First-principles data

rev-vdW-DF2 run on bare Au(111), ordered monolayer of the carboxylic acid C8H8O2 (R-COOH → RCOO* + ½ H2, R = benzyl), 4.58 molecules per nm², 2 per cell (remark: this kind of calculation missed its lab check; such changes were mostly too negative; without the herringbone reconstruction) finished: work function shift relative to the uncoated surface = -0.64 eV
rev-vdW-DF2 run on reaction Ir(Cp)* + H* → Ir* + CpH* on Ir(100) (remark: this method puts whole depositions too far uphill) finished: ΔE of reaction with adsorbates at infinite separation = 0.55 eV
r²SCAN-D4//ωB97X-D3(BJ) run on gas-phase ion-pair formation e⁻ + Co(NMe2) → Co⁻ + NMe2⁺ (rearranged) + e⁻ (remark: not checked against measurements; a ground state's spin is unsure) finished: thermodynamic threshold energy at 0 K = 7.36 eV
transition-state theory with Eckart tunneling on r²SCAN-D4//ωB97X-D3(BJ) run on gas-phase protolysis Rh(MeCp)(chd) + N2H4 → Rh(NH2NH)(chd) + MeCpH, MeCpH: 1-methylcyclopentadiene, chd: 1,3-cyclohexadiene (remark: the same calculation in ωB97M-V missed its lab check on rates) finished: log10 k at 100 °C (high-pressure limit, k in cm³ molecule⁻¹ s⁻¹) = -31.3, log10 k at 200 °C (high-pressure limit, k in cm³ molecule⁻¹ s⁻¹) = -27.8, log10 k at 300 °C (high-pressure limit, k in cm³ molecule⁻¹ s⁻¹) = -25.5, log10 k at 400 °C (high-pressure limit, k in cm³ molecule⁻¹ s⁻¹) = -23.8
TASK run on extra titanium atom in an interstitial position near the (001) Si/SiO2 boundary (atomistic model 2), 1.0 Å into the Si from interface 1, bonded to 3 O + 1 Si at charge +2, bonded to 3 O + 1 Si at charge -1 (remark: one site in one model) finished: (+1/-1) charge transition level above the Si VBM = 0.76 eV
harmonic transition-state theory on RPBE//rev-vdW-DF2 run on SiH3Cl(ads) → SiH2Cl(ads) + H(ads) over Si-precovered (14.4 per nm²) Ru/Si-terminated RuSi(110) of the CsCl type, 0.97 nm² surface supercell (remark: the surface itself rearranges) finished: base-10 logarithm of the per-site reverse rate constant in s⁻¹ at 300 °C and unit coverages = 1.5
HSE06 ΔSCF on r²SCAN+rVV10 geometries run on hydroxylated (-111) facet of m-HfO2 bearing 2.3 terminal and 2.3 bridging OH groups plus 2.3 adsorbed H2O per nm², C atom (bonded to 3 H and N; one of 4 alike) of intact adsorbed Hf(NEtMe)4, coverage = 0.76/nm2 (remark: not checked against measurements; at best metastable, as a reacted form is lower; a bond of the surface opens) finished: core-level shift of C 1s, referenced to C bonded to 3 H and N in isolated Hf(NEtMe)4, mean of 4 such atoms = -0.85 eV
DD-r²SCAN run on tetragonal SrTiO3 (space group I4/mcm), Rh on Ti's site, net spin 2 μB at charge +1 and 1 μB at charge 0 (remark: depends on the cell's size; may include a distortion of the host itself) finished: mass-weighted atomic displacement between the relaxed +1 and 0 charge states = 1.70 amu^½ Å, maximum atomic displacement between charge states +1 and 0 = 0.10 Å
LAK on r²SCAN geometries run on a-InGaZnO (In:Ga:Zn = 2:3:1), O atom (bonded to 1 In and 2 Ga; 3.90 Å from the defect) at an O vacancy (charge 0; the missing O was bonded to 3 In; nearest metals In at 1.8 Å, In at 2.0 Å, In at 2.5 Å, Zn at 3.4 Å and Ga at 3.5 Å) (remark: such values missed their lab check; a learned potential made the glass) finished: ¹⁷O quadrupole coupling constant (C_Q) = 3.81 MHz
r²SCAN+rVV10 run on polar o-HfO2 co-doped on the cation sublattice with Al (12.5%) and W (6.25%), fully relaxed, one Hf26Al4W2O64 SQS, lowest unconstrained polarization switching pathway found for 32 f.u. finished: average volume per cation in the transition-state structure = 32.83 Å^3, calculated band-gap energy (at the transition state) = 2.63 eV
RPBE//r²SCAN+rVV10 run on LiF(100) facet, reaction Li(PEt3)* + F* → Li vacancy + LiF(PEt3)(g) at a top Li atom (originally bonded to 5 F), surface unit cell of 1.18 nm² (remark: not checked against measurements) finished: E_des of the etch product = 2.36 eV
harmonic transition-state theory on rev-vdW-DF2 run on the reaction HI* → H* + I* on Mo(110) precovered with 4.5 N(CH3)2 per nm², 1.12 nm² cell (remark: this method missed its lab check on clean surfaces' barriers; the layer rearranges into a higher form than its reference, and a lower one may exist; any barrier to entering the layer is left out; the saddle is mainly another motion than the bond's breaking) finished: base-10 logarithm of the reaction probability per incident gas molecule at 300 °C, if not blocked by the layer = -0.7
PBEsol run on hydroxylated (101) face of α-cristobalite SiO2 with 4.9 OH nm⁻² present as single silanols, band of the Hf-O stretch of OH bonded to Hf (mixed with the motion of the slab's own bonds; Hf-O stretch of O bonded to Hf and Si; 2 modes per cell) at the reacting site after the step O-HfI3* + H2O → O-HfI2(OH)* + HI (earlier: HfI4 binds at O-H and loses I as HI), 1.6 nm² supercell (remark: the product may have lower forms) finished: avg. bond length (stretching bonds) = 1.988 Å
r2SCAN run on O vacancy near the interface between monoclinic ZrO2(001) and amorphous SiO2, ZrO2 on top, d = 0.6 Å from interface 2 into a-SiO2, first shell 1 Si / 1 Zr (remark: one site in one model; the same calculation in HSE06 missed its lab check) finished: 0/-1 transition energy with respect to the valence-band top of monoclinic ZrO2 = 4.15 eV
r²SCAN-D4/SMD//B3LYP-D4 run on Si–O bond scission in Si(OH)2F-OSi(OH)3, a molecular model of SiO2, via acidic hydrolysis with H3O⁺ in water, explicit solvation by 4 further H2O, 1 mol dm⁻³ etchant, by an associative mechanism (remark: this method missed its lab check; probably too high, as the hydronium must stay beside the bond) finished: ΔG(separated reactants → product complex) at 25 °C = 34.1 kJ/mol
HISS run on cubic Y2O3 (space group Ia-3), vacancy of Y, on the Y site with 6 O neighbours at a mean 2.28 Å, net spin 3 μB at charge +2 and 2 μB at charge +1 (remark: the spin is unsure; such barriers missed their lab check, and real ones can be far lower) finished: non-radiative electron-capture barrier by Marcus theory, starting from charge state +2 = 2.38 eV
HSE06//r²SCAN+rVV10 run on rearranged form of bare monoclinic ZrO2(001), after replacing 11.2 O per nm² by S, reaction O(surface) + H2S(g) → S(surface) + H2O(g), 1.07 nm² cell (remark: not checked against measurements; a rebuilt layer, which a real surface needn't reach) finished: coverage-averaged reaction energy, 0 → this coverage = 0.30 eV, average reaction energy from 8.4 per nm² to this coverage = 0.50 eV
r²SCAN on HSE06 geometries run on α-alumina, pair made of gallium at the aluminum position and the copper interstitial, charge +2, spin 1/2, about C1 symmetry, nucleus: Cu with 6 O at 1.90 to 2.04 Å and 2 Al at 2.24 to 2.25 Å, part of the defect and with the most spin (remark: transition-metal guests' couplings missed their lab check; much of the isotropic part may be the PAW potential's error; the orbital term is left out, and may be large) finished: ⁶³Cu isotropic hyperfine constant = -205 MHz
r²SCAN+rVV10 run on La-Ta co-doped m-HfO2 (P21/c), 6.25 cat% La and 6.25 cat% Ta, epitaxially strained to the (001) plane of the polar phase at -2% biaxial strain, in its own lowest-energy orientation, single Hf28La2Ta2O64 SQS (remark: not checked against measurements) finished: ΔE vs. polar Pca21 film = -13.0 meV per formula unit
r2SCAN run on a-InGaZnO (In:Ga:Zn = 1:3:2), Ga atom (bonded to 4 O; 3.80 Å from the defect) at an O vacancy holding two H (charge +2; as one H on metal and a hydroxyl; the missing O was bonded to 2 Ga and 2 Zn; nearest metals Zn at 1.5 Å, Ga at 1.9 Å, Zn at 2.2 Å, Ga at 2.3 Å and Ga at 3.3 Å) (remark: not checked against measurements; a learned potential made the glass; without the cell's charged background, about 0.2 eV higher per unit of positive charge; with the core hole its sign may differ) finished: Ga 1s binding energy shift without final-state effects, relative to the Ga average in the defect-free film = -0.24 eV, Ga 1s binding energy shift without final-state effects, relative to the same atom in the absence of the defect = -0.15 eV
ωB97M-V/C-PCM//B3LYP-D4 run on the aqueous cleavage of the Sn-N bond of SnF3-NHSn(OH)3 (a cluster model of the oxidised surface of a nitride of Sn) by HCl, 3 further explicit waters, etchant at 1 mol/L, its parts already together, a path on which the metal first binds the new group (remark: this method missed its lab check; no saddle was found, so a constrained structure stands in for it; includes the metal's uptake of water; the metal may hold too few waters; forms with a further bridge, which can be much lower, were left out) finished: free energy of the second transition state (Sn–N bond breaking) relative to the isolated reactants at 25 °C = -126.3 kJ/mol
r²SCAN with HSE06 band edges run on Ga3AlP4 (space group P-43m), zirconium at the gallium position, ordered alloy, at the chemical-potential limit that minimizes the defect formation energy, μ_Zr = -2.08 eV and μ_Ga = 0 eV referenced to the elements (remark: not checked against measurements) finished: defect formation energy ΔHD,q (q = +1, EF = EV) = 1.48 eV, defect formation energy ΔHD,q (q = 0, EF = EV) = 2.90 eV, defect formation energy ΔHD,q (q = -1, EF = EV) = 5.05 eV, midgap formation energy = 2.62 eV
r2SCAN run on gallium phosphide, palladium at the gallium position finished: distance between Pd and its nearest neighbor P in the 0 charge state = 2.33 Å, palladium displacement from the lattice site in the 0 charge state = 0.11 Å, distance between Pd and its nearest neighbor P in the -2 charge state = 2.33 Å, palladium displacement from the lattice site in the -2 charge state = 0.04 Å, distance between Pd and its nearest neighbor P in the -3 charge state = 2.29 Å, palladium displacement from the lattice site in the -3 charge state = 0.02 Å
PBEsol on rescaled r²SCAN geometries run on cobalt disilicide (space group Fm-3m), freestanding 1.13-nm-thick (110)-oriented thin film, 6 atomic layers thick, top surface covered by an ordered chlorine overlayer at 5 atoms nm⁻², T = 300 K, current ∥ [1-10] (remark: not checked against measurements) finished: ballistic conductance normalised to width = 8.45 G₀/nm, conductance per unit cross-section in the ballistic limit = 0.581 ×10¹⁵ S/m², (G_bal/A)/(G_bal/A)_bulk = 0.723, CRTA conductivity divided by the bulk value at identical τ = 0.539, G_bal/G_bal,clean along the same crystal direction = 0.880
r²SCAN+rVV10 run on β-Si3N4(0001) with 6.0 NH2 and 6.0 NH per nm², reaction Ga-N-H* + TaCl5 → Ga-N-TaCl4* + HCl (next cycle's ligand exchange; following N-H* + GaMe3 → N-GaMe2* + CH4 and then N-GaMe2* + NH3 → N-GaMe(NH2)* + CH4 and then N-GaMe(NH2)* + NH3 → N-Ga(NH2)2* + CH4; the grafted Ga is bonded to one N and one NH2 of the surface), 1.50 nm² cell finished: zero-point correction to the activation barrier (from an intermediate) = -0.15 eV, zero-point energy correction to the transition-state energy relative to the separated reactants = -0.12 eV, ZPE correction to the pre-reaction adsorption energy = 0.07 eV, ZPE(separated products) − ZPE(separated reactants) = -0.14 eV
r²SCAN molecular dynamics run on Si(100)-2×1 fully covered by F-Si-Si-F dimers, one impact of a neutral 25 eV Ne atom, incident at 0° to the surface normal, trajectory 1.31 Å and 0.63 Å from two Si atoms at 2.5 Å and 3.9 Å below the top respectively, 0 K slab, depth zero at the host's highest atom and increasing inward (remark: one trajectory, not a mean) finished: instantaneous projectile kinetic energy (t = 0.8 fs) = 24.99 eV, instantaneous projectile kinetic energy (t = 5 fs) = 24.93 eV, instantaneous projectile kinetic energy (t = 9.3 fs) = 24.72 eV, instantaneous projectile kinetic energy (t = 13.5 fs) = 24.56 eV, instantaneous projectile kinetic energy (t = 17.7 fs) = 24.62 eV, instantaneous projectile kinetic energy (t = 22 fs) = 24.40 eV
binary-encounter-Bethe (BEB) theory on G0W0 levels//ωB97X-D3(BJ) run on gaseous CoF2(NH2), name: amidodifluorocobalt (remark: not checked against measurements) finished: peak electron-impact TICS = 8.34 Å², electron ionization (EI) cross-section peak energy = 112 eV
r2SCAN run on Ni-for-Al substitution at the Σ5 (310)[001] symmetric tilt grain boundary in RhAl of CsCl type, solute on the Al site 1.9 Å away from the interface plane, boundary area of 0.84 nm² per solute atom (remark: not checked against measurements) finished: solute binding energy relative to a substitutional site in bulk RhAl, negative if bound = 0.34 eV
LAK on r²SCAN geometries run on amorphous In-Ga-Zn oxide (In:Ga:Zn = 4:1:1), O atom (bonded to 3 In and 1 Ga at 1.94 to 2.30 Å), defect-free, quenched sample 6 (remark: such values missed their lab check; a learned potential made the glass) finished: ¹⁷O quadrupole coupling constant (C_Q) = -2.28 MHz
LDA run on polar orthorhombic (Pca21) HfO2 with Ca on 3.12% of the cation sites and W on 3.12% of the cation sites, stress-free, one quasi-random Hf30CaWO64 cell, uniform polarization reversal through the tetragonal structure (remark: the same calculation in r2SCAN+rVV10 missed its lab check; probably an upper bound; real films switch at far lower fields) finished: intrinsic coercive field from max. dE/dP along the path, forward switching = 16.5 MV/cm, Ec,int from the path's maximum slope, backward direction = 15.9 MV/cm
RPBE//rev-vdW-DF2 run on elementary step cyclo[CH2CH2CH2CHCH]* → cyclo[CH2CH2CHCHCH]* + H* on NiSi(010) with mixed Ni/Si termination (lattice setting b < a < c) (remark: the saddle has no imaginary mode on a rigid slab; the barrier may be too low, as DFT didn't follow the whole path) finished: forward activation barrier from the adsorbed reactant = 1.31 eV, transition-state energy referenced to the vapor-phase reactant = 0.49 eV
binary-encounter-Bethe (BEB) theory on G0W0 levels//ωB97X-D3(BJ) run on gaseous GeHI, name: iodogermylene (remark: this method missed its lab check) finished: peak electron-impact TICS = 10.4 Å²